{"compound": "Sc5CuS8", "space_group": "F-43m", "system": "neutral S vacancy (next to 4 Sc), 28-atom cell", "method": "r²SCAN", "average outward breathing displacement of the defect's nearest neighbours [angstrom]": -0.080, "largest displacement magnitude among host-lattice atoms [angstrom]": 0.289}
{"compound": "NiAu4Zn3", "space_group": "P4/mmm", "system": "(110) surface, 11.1 Å film", "method": "SOGGA", "remark": "doubtful: it includes the strain energy of another functional's geometry", "surface energy γ [J m-2]": 1.22}
{"compound": "Ag2Cu7", "space_group": "I4/mmm", "system": "(110) surface, 7.7 Å film", "method": "HSE", "remark": "doubtful: it includes the strain energy of another functional's geometry", "surface energy γ [J m-2]": 1.18}
{"compound": "Rb2NiBr4Cl2", "space_group": "I4/mmm", "method": "MACE-MPA-0 (machine-learned potential)", "bulk elastic modulus [GPa]": 11}
{"compound": "L12 MnPt3", "space_group": "Pm-3m", "system": "Ge substituting for Mn, 1 in 8", "method": "r²SCAN", "substitution energy [eV]": 1.26}
{"compound": "CaYAgS3", "space_group": "P21/m", "system": "neutral Ca on the Y site, simulation box of 24 atoms", "method": "r²SCAN", "average outward breathing displacement of the defect's nearest neighbours [angstrom]": 0.030, "largest displacement magnitude among host-lattice atoms [angstrom]": 0.156}
{"compound": "CdHfF6", "space_group": "Fm-3m", "system": "(001) surface, 8.4 Å film", "method": "HISS+SOC", "calculated direct gap Eg,dir [eV]": 8.689}
{"compound": "YZrZn2", "space_group": "Fm-3m", "method": "r²SCAN+SOC", "DOS within ~0.4 eV of EF [states/eV per atom]": 0.849}
{"compound": "Ir2Si", "space_group": "Pnma", "system": "(0 1 0) surface, d_slab = 4.0 Å", "method": "TM", "remark": "doubtful: it includes the strain energy of another functional's geometry", "surface energy γ [J m-2]": 2.84}
{"compound": "HfVO4", "space_group": "C2/m", "system": "(1 0 0) surface, d_slab = 12.1 Å", "method": "r²SCAN", "net magnetization [μB per atom]": 0.17}
{"compound": "ZrNi2Sn", "space_group": "P63/mmc", "system": "(11-20) surface, d_slab = 10.6 Å", "method": "HSE", "remark": "doubtful: it includes the strain energy of another functional's geometry", "surface energy γ [J m-2]": 1.85}
{"compound": "HfTi2In", "space_group": "P4/mmm", "system": "neutral Hf on the In site, simulation box of 32 atoms", "method": "r²SCAN", "DOS within ~0.4 eV of EF [states/eV per atom]": 1.120}